* Ti2TaSb in P4/mmm: DFT-HSE06 density of states within about 0.2 eV of the Fermi level 0.604 states/eV per atom, mean Fermi velocity 3.946 10⁵ m/s
* HfNi4Au in F-43m: DFT-HSE06 density of states within about 0.2 eV of the Fermi level 0.420 states/eV per atom